## Sc3S4 (Cmmm), P substituting for S (4-fold site), 12.5% P
r2SCAN results
a-axis lattice constant: 7.464 Å
length of lattice vector b: 10.25 Å
unit-cell parameter c: 3.707 Å
doped-site bond distance d_avg, averaged over the 4 nearest neighbours: 2.554 Å
change in average atomic volume: 1.253 %

## orthorhombic B2 Fe1 La1 Pt1 (F222)
LDA results
average volume per atom: 14.0 Å³ per atom

## CoNiAs (F-43m), Cu substituting for Co, 1 in 8
SevenNet-0 (machine-learned potential) results
ΔE_sub: 0.32 eV

## hexagonal Ru17 Zr1 (P-6m2), far pair
r2SCAN results
a-axis lattice constant: 8.196 Å
unit-cell parameter c: 8.599 Å
closest separation of the Zr atom pair: 4.299 Å